Calculated properties

| formula | symmetry | case | theory | remark | change in the work of rigid separation from the pure host value, per silicon atom [eV] | rigid-block cohesive strength estimated at the separation of maximum traction in r2SCAN [GPa] | peak traction change Δσ_max/σ_max,0 relative to the pure crystal (estimated at the r²SCAN peak opening) [%] |
|---|---|---|---|---|---|---|---|
| TaN | P-6m2 | brittle cleavage along a (10-10) sheet of Si solutes occupying Ta lattice sites, WC-type structure, 2.95 Si per nm² or 1 per 4 primitive surface cells, neutral cell, cleaved between planes 1.70 Å apart, N-terminated on one side and Ta-terminated on the other | PBEsol on rescaled r2SCAN geometries | not checked against measurements; may be of another magnetic state | -3.00 | 46.2 | -26.7 |